DFT results

Bi2NiO6 (Pbcn) | DFT-r2SCAN | formation enthalpy: -0.96 eV per atom
YAB (yttrium aluminium borate) | r2SCAN+rVV10 | formation enthalpy: -3.13 eV per atom
Al5Nb3O12 (P-3c1, #165) | DFT-r2SCAN | formation enthalpy: -2.95 eV per atom
AgCuO3 (Cc) | DFT-HSE06 | formation enthalpy: 0.02 eV per atom
Ti2Al2N (P-3m1, #164) | r2SCAN+D4 | formation enthalpy: -1.00 eV per atom
Sr2Fe2O5 (Pbam, #55) | DFT-r2SCAN | formation enthalpy: -2.40 eV per atom; vs lab value: Sr2Fe2O5 (Ima2): formation enthalpy -509.6 kcal/mol (298 K)
ThTe2S (Cmcm, #63) | r2SCAN+rVV10 | formation enthalpy: -1.29 eV per atom
CoNi6Zn (Fm-3m, #225) | DFT-r2SCAN | formation enthalpy: -0.06 eV per atom